Calculated properties

Task: estimate the HSE06 result for zirconium nickel silicide (ZrNi₂Si₂) (space group I4/mmm) (remark: without LO-TO splitting).
Answer: highest zone-center phonon frequency 486 cm-1

Q: What does PBEsol give for Ga₃AlPSb₃ (space group Cm) (-1% biaxial strain parallel to (010)) (remark: without LO-TO splitting)?
A: The highest zone-center phonon frequency is 397 cm-1.